Simulation summary

compound & space group & case & theory & remark & energy of formation [eV/atom] & experiment \\
\hline
Ti8C2N3 & C2/m & - & r2SCAN meta-GGA & - & -1.36 & - \\
Bi$_{2}$GeTe$_{4}$ & I$\bar{4}$m2, tetragonal & - & DFT (PBEsol) & - & -0.05 & Bi2GeTe4 (R-3m): formation enthalpy -149.8 kJ/mol (298 K, EMF) \\
Ca$_{8}$Pd$_{5}$AuZn$_{2}$ & Fmm2, orthorhombic & Fmm2 site ordering, fraction of unlike pairs = 33% & DFT (PBEsol) & - & -0.58 & - \\
TiTe$_{2}$ (titanium ditelluride) & P6$_{3}$mc, hexagonal & - & MS-PBEl & doubtful: it includes the strain energy of another functional's geometry & -0.73 & TiTe2 (P-3m1): formation enthalpy -50.9 kcal/mol \\
Cu2TeS & Cmc21 & - & MACE-MPA-0 (machine-learned potential) & - & -0.08 & - \\
Ba$_{4}$Hf$_{3}$S$_{10}$ & I4/mmm, tetragonal & - & HSE06 hybrid DFT & doubtful: it includes the strain energy of another functional's geometry & -2.06 & - \\
Ca$_{5}$Cd & C2/m, monoclinic & - & r2SCAN meta-GGA & - & -0.10 & - \\
SnIn$_{2}$GeP$_{4}$ & Fmm2, orthorhombic & - & mBEEF & doubtful: it includes the strain energy of another functional's geometry & -0.03 & - \\